[MACE-MPA-0 (machine-learned potential)] AgIr3 (Pm-3m): ΔH_mix from the Fm-3m end members Ir and Ag = 480.6 meV atom⁻¹
[r2SCAN meta-GGA] Ag3Ir (Pm-3m) (remark: doubtful: it includes the strain energy of another functional's geometry): ΔH_mix from the Fm-3m end members Ir and Ag = 419.5 meV atom⁻¹